## ordered W₀.₅Mo₀.₅STe (space group P2₁/m), Sc substitutional on Mo (Sc_Mo), site fraction 1/4
r²SCAN+D3(BJ) results
lattice constant a: 5.961 Å
lattice parameter b: 3.390 Å
unit cell dimension c: 14.19 Å
mean distance between the dopant and its 3 nearest neighbours: 2.464 Å
relative change in volume per atom: 0.827 %

## Hf₃ZrC₃N (space group Cm)
r²SCAN results
lattice constant a: 5.679 Å
lattice parameter b: 3.278 Å
unit cell dimension c: 21.46 Å